1. PtPdSe3S (space group P21), ε_[010] = -1.5%, uniaxial: rev-vdW-DF2 cell parameter a 5.815 Å, b-axis length 5.592 Å, unit-cell edge length c 8.020 Å, density ρ 7.266 g/cm3, mean NN distance 2.375 Å, minimum first-shell distance around Pd 2.440 Å